First-principles data

Fe2Co (space group C2/m) / r²SCAN / Fe 3d orbital occupancy per atom: 6.7 / DOS-weighted average of E − E_F over occupied Fe 3d states: -2.74 eV / Co 3d orbital occupancy per atom: 7.7 / DOS-weighted average of E − E_F over occupied Co 3d states: -2.87 eV
RhNiY2 (space group Amm2, #38) / r²SCAN / Y 4d orbital occupancy per atom: 2.0 / DOS-weighted average of E − E_F over occupied Y 4d states: -2.19 eV / Ni 3d orbital occupancy per atom: 8.9 / DOS-weighted average of E − E_F over occupied Ni 3d states: -1.73 eV / Rh 4d orbital occupancy per atom: 8.5 / DOS-weighted average of E − E_F over occupied Rh 4d states: -2.52 eV
Ga2Pt4Ni3 (space group C2/m, #12) / r²SCAN / Ni 3d orbital occupancy per atom: 8.8 / DOS-weighted average of E − E_F over occupied Ni 3d states: -1.87 eV / Pt 5d orbital occupancy per atom: 9.0 / DOS-weighted average of E − E_F over occupied Pt 5d states: -3.81 eV / Ga 4s orbital occupancy per atom: 1.2 / DOS-weighted average of E − E_F over occupied Ga 4s states: -7.85 eV
In8Ni2BaO15 (space group Cmc21, #36) / r2SCAN+U / Ba 5p orbital occupancy per atom: 5.9 / VBM-referenced center of mass of the occupied Ba 5p partial DOS: -11.08 eV / Ni 3d orbital occupancy per atom: 8.2 / VBM-referenced center of mass of the occupied Ni 3d partial DOS: -2.42 eV / In 5s orbital occupancy per atom: 0.6 / VBM-referenced center of mass of the occupied In 5s partial DOS: -4.82 eV
Ti4Co3Ni (space group R-3m) / r²SCAN / Ti 3d orbital occupancy per atom: 3.0 / DOS-weighted average of E − E_F over occupied Ti 3d states: -2.27 eV / Co 3d orbital occupancy per atom: 7.8 / DOS-weighted average of E − E_F over occupied Co 3d states: -2.66 eV / Ni 3d orbital occupancy per atom: 8.8 / DOS-weighted average of E − E_F over occupied Ni 3d states: -2.58 eV
NpBaNa2F8 (space group I-4m2, #119) / r2SCAN+U / Ba 5p orbital occupancy per atom: 5.9 / VBM-referenced center of mass of the occupied Ba 5p partial DOS: -9.92 eV / Np 6d orbital occupancy per atom: 1.1 / VBM-referenced center of mass of the occupied Np 6d partial DOS: -4.13 eV / Np 5f orbital occupancy per atom: 3.6 / VBM-referenced center of mass of the occupied Np 5f partial DOS: -0.62 eV
Mo3Lu2Ba6O18 (space group R-3m, #166) / r²SCAN / Ba 5p orbital occupancy per atom: 5.9 / VBM-referenced center of mass of the occupied Ba 5p partial DOS: -10.74 eV / Lu 5d orbital occupancy per atom: 1.4 / VBM-referenced center of mass of the occupied Lu 5d partial DOS: -2.59 eV / Lu 4f orbital occupancy per atom: 14 / VBM-referenced center of mass of the occupied Lu 4f partial DOS: -1.58 eV
GaIn10Mg4 (space group I4/m, #87) / r²SCAN / In 5s orbital occupancy per atom: 1.3 / DOS-weighted average of E − E_F over occupied In 5s states: -5.17 eV / In 5p orbital occupancy per atom: 2.2 / DOS-weighted average of E − E_F over occupied In 5p states: -2.88 eV / Ga 4s orbital occupancy per atom: 1.1 / DOS-weighted average of E − E_F over occupied Ga 4s states: -6.45 eV